Calculated properties

| formula | space group | system | method | remark | energy of formation [eV] |
|---|---|---|---|---|---|
| MgHf2Rh4Zn | R-3m | neutral Rh vacancy (next to 4 Hf, 1 Mg and 3 Zn), 32-atom cell, from the pure elements | DFT (r2SCAN) | - | 2.6 |
| Mg2IrSi2 | P4/mbm | neutral Ir interstitial, 40-atom cell, from the pure elements | MACE-MPA-0 (machine-learned potential) | - | -0.8 |
| tetragonal BaIrRhB2 | I-4m2, No. 119 | neutral H interstitial defect, pure-element reservoirs, 25-atom supercell | r2SCAN-L | doubtful: it includes the strain energy of another functional's geometry | -0.6 |
| monoclinic Na6CdGe2 | C2/m, No. 12 | neutral Na antisite on the Cd site, pure-element reservoirs, 36-atom supercell | MS-B86bl | doubtful: it includes the strain energy of another functional's geometry | 1.1 |
| NaCl-type SnAs | - | neutral H interstitial defect, 32-atom cell, Sn-rich growth conditions | DFT (r2SCAN) | doubtful | 1.0 |
| trigonal RbGaPH | P3m1, No. 156 | neutral Rb vacancy, pure-element reservoirs, 36-atom supercell | DFT-PBEsol | - | 2.2 |
| trigonal InBi4Se7 | P-3m1, No. 164 | neutral Bi vacancy (site 1 of 2), pure-element reservoirs, 36-atom supercell | vdW-DF3-opt2 | doubtful: it includes the strain energy of another functional's geometry | 0.7 |
| trigonal V4CP2N | P-3m1, No. 164 | neutral N antisite on the P site, pure-element reservoirs, 32-atom supercell | hybrid DFT (HSE06) | doubtful: it includes the strain energy of another functional's geometry | 1.5 |